| Compound | Symmetry | System | Method | Remark | Result | measured |
|---|---|---|---|---|---|---|
| anatase HfO2 | I41/amd | at 6 GPa | r²SCAN0 | - | computed direct band gap 7.630 eV | HfO2 (phase not stated) at ambient pressure: smallest direct gap 5.9 eV |
| orthorhombic ordered CsCo₂Se₁.₅S₀.₅ | Amm2, orthorhombic | - | PBEsol+DMFT | - | largest paramagnetic-state d-shell local moment at long times 0.588 Bohr magnetons; largest instantaneous d-shell magnetic moment 1.558 Bohr magnetons; mass enhancement m*/m 1.797 | - |
| rhombohedral YCo₂Zn | R3m, rhombohedral | - | PET-OMat-S (machine-learned potential) | - | isotropic shear modulus μ (Hill approximation) 40.79 GPa; VRH-averaged elastic modulus E 106.1 GPa; C11 172.3 GPa; C12 72.65 GPa; C13 53.58 GPa; C33 114.8 GPa | - |
| HfZrC | P3m1 | - | LDA | - | formation energy -0.67 eV per atom | - |
| trigonal MgCdZnSe₃ | P3m1, trigonal | - | r2SCAN | - | electron band mass 0.14 m0 | - |
| tetragonal BaPt₂Zn₂ | I4/mmm, tetragonal | under an applied pressure of 1 GPa | HSE06 | - | mean atomic volume 21.0 A^3/atom | - |
| monoclinic ordered La₃AsSe₁.₅S₀.₅ | C2, monoclinic | - | r2SCAN | - | avg. NN distance at the As site (6 neighbors) 3.032 Å | - |
| tetragonal Sc₂ZrAlN | P4/mmm, tetragonal | - | PBEsol | - | formation energy -1.11 eV per atom | - |
| hexagonal SrAuAs | P6₃/mmc, hexagonal | - | AM05 | doubtful: it includes the strain energy of another functional's geometry | formation energy -0.90 eV per atom | - |
| monoclinic Na₂BiInSe₄ | P2/m, monoclinic | - | MS1 | - | formation energy -0.78 eV per atom | - |
| trigonal CaSnSeO₆ | P312, trigonal | - | PBEsol | - | Debye temperature (elastic) 471.2 K | - |
| Ti2VSi2 | P4/mbm | -0.5% uniaxial strain along [110] | BEEF-vdW | - | DOS within ~0.2 eV of E_F 0.561 states/eV per atom; energy difference ΔE with respect to the unstrained lattice 0.298 meV/atom; σ (uniaxial, tension positive) -1.352 GPa | - |
| ZnGaAlS2O2 | C2 | +1% biaxial strain in the (001) plane | B1WC | - | computed direct band gap 2.813 eV; energy difference ΔE with respect to the unstrained lattice 1.627 meV/atom; avg. in-plane stress (+ = tension) 1.769 GPa | - |
| rhombohedral ordered Ga₀.₇₅Al₀.₂₅As₀.₇₅Sb₀.₂₅ | R3m, rhombohedral | under +1.2% shear between [0001] and [1-100] | HSE06 | - | computed direct band gap 0.674 eV; energy difference ΔE with respect to the unstrained lattice 0.416 meV/atom; tangential stress 0.457 GPa | - |
| orthorhombic antimony phosphate | Cmcm, orthorhombic | - | HSE06 | - | formation energy -1.88 eV per atom | - |
| tetragonal Rh₃AgGa₂ | P4/mmm, tetragonal | - | r²SCAN+SOC | - | mean atomic volume 14.2 A^3/atom | - |
| PbGe4C | P3m1 | - | HSEsol | - | DOS within ~0.2 eV of E_F 0.213 states/eV per atom | - |
| cubic Al₄N₃P | P-43m, cubic | (001) plane strained biaxially by +2.25%, remaining dimensions unchanged | r2SCAN | - | ⟨d_NN⟩ 2.020 Å; smallest first-neighbour distance of phosphorus 2.222 Å; maximum first-shell P–neighbour separation r_max 2.222 Å | - |
| tetragonal MgYSn₂ | I4/mmm, tetragonal | - | PBEsol | - | C13 42.33 GPa; C33 116.2 GPa; C44 35.04 GPa; Drude ħω_p (rms average over x, y and z) 5.260 eV; bare in-plane plasma frequency ω_p,ab 5.366 eV; c-axis Drude plasma frequency 5.041 eV | - |
| orthorhombic Sc₂TiS₄ | Cmmm, orthorhombic | cell parameters taken from Sc₂HfS₄ | PBEsol+DMFT | - | computed band gap 0.00 eV | - |
| orthorhombic KAu₂ | Imma, orthorhombic | - | r2SCAN | - | formation energy -0.25 eV per atom | - |
| orthorhombic CoNiAg | Imm2, orthorhombic | cell parameters taken from CoNiCu | r2SCAN | - | DOS within ~0.2 eV of E_F 0.878 states/eV per atom; average Fermi velocity 3.179 10⁵ m/s; near-E_F spin polarization -72.12 %; maximum spin magnetic moment on a single atom 1.886 Bohr magnetons | - |
| cubic LiNbIrIn | F-43m, cubic | - | BLYP | - | formation energy -0.43 eV per atom | - |
| tetragonal RhCu₂Ga | P4/mmm, tetragonal | uniaxial strain ε = +2% along [110] | LDA | - | DOS within ~0.2 eV of E_F 0.232 states/eV per atom; average Fermi velocity 6.574 10⁵ m/s; energy difference ΔE with respect to the unstrained lattice 3.768 meV/atom; σ (uniaxial, tension positive) 4.740 GPa | - |